Calculated properties

## reaction RuCp2* + O* → Ru(cyclo[CCHCHCHCH])(Cp)* + OH* on Ru(10-15) precovered with 8.9 O per nm², 1.69 nm² surface supercell
RPBE//rev-vdW-DF2 results
remark: the layer rearranges into a higher form than its reference, and a lower one may exist; an adsorbate's ring lies on the surface, and has nearly left its metal; the layer rearranges into a lower form than its reference; the layer has a lower arrangement that the search missed; the barrier may be far too high, as the path may not begin at the reactant's lowest pose; the search may have missed a lower arrangement of the layer
activation barrier from the separately adsorbed reactants: 1.03 eV

## gaseous GeH3(NCO), name: (isocyanato)germane
binary-encounter-Bethe (BEB) theory on G0W0 levels//ωB97X-D3(BJ) results
remark: not checked against measurements
electron-impact ionization rate coefficient (Maxwellian electrons, kT = 2 eV): 1.3e-16 m³/s
electron-impact ionization rate coefficient (Maxwellian electrons, kT = 3 eV): 1.3e-15 m³/s
electron-impact ionization rate coefficient (Maxwellian electrons, kT = 5 eV): 9.8e-15 m³/s
electron-impact ionization rate coefficient (Maxwellian electrons, kT = 10 eV): 5.7e-14 m³/s